Ba3Mn3O7 (space group C2/c) | a test of r2SCAN's magnetic order (no splitting calculated) | average altermagnetic spin splitting (HSE06) 0.000 eV
BaCrH6Ru (space group C2/c) | a study of an altermagnet's splitting in HSE06 (with r2SCAN's k-mesh correction) | average altermagnetic spin splitting (HSE06) 0.188 eV
Ba2MnS3 (space group C2221) | a study of an altermagnet's splitting in HSE06 (with r2SCAN's k-mesh correction) (remark: from a coarse k-mesh) | average altermagnetic spin splitting (HSE06) 0.020 eV
monoclinic CrS | a test of r2SCAN's magnetic order (no splitting calculated) | average altermagnetic spin splitting (HSE06) 0.000 eV
BaCuF4 (space group Cmc21) | a test of r2SCAN's magnetic order (no splitting calculated) | average altermagnetic spin splitting (HSE06) 0.000 eV
Br3InMn (space group Pnma) | a study of an altermagnet's splitting in HSE06 (with r2SCAN+U+rVV10's k-mesh correction) | average altermagnetic spin splitting (HSE06) 0.005 eV
O4SbV (space group I41md) | a test of r2SCAN+U's magnetic order (no splitting calculated) | average altermagnetic spin splitting (HSE06) 0.000 eV
Li2TiCl4 (space group Imma) | a test of r2SCAN+U+rVV10's magnetic order (no splitting calculated) | average altermagnetic spin splitting (HSE06) 0.000 eV
KNbF5 (space group C2/c) | a test of r2SCAN's magnetic order (no splitting calculated) | average altermagnetic spin splitting (HSE06) 0.000 eV
MgMnO2 (space group C2/c) | a study of an altermagnet's splitting in HSE06 (with r2SCAN+U's k-mesh correction) (remark: from a coarse k-mesh) | average altermagnetic spin splitting (HSE06) 0.052 eV
InVCl3 (space group Imma) | a study of an altermagnet's splitting in HSE06 (with r2SCAN+U+rVV10's k-mesh correction) (remark: from a coarse k-mesh) | average altermagnetic spin splitting (HSE06) 0.022 eV
AlS4V2 (space group I-4m2) | a test of r2SCAN's magnetic order (no splitting calculated) | average altermagnetic spin splitting (HSE06) 0.000 eV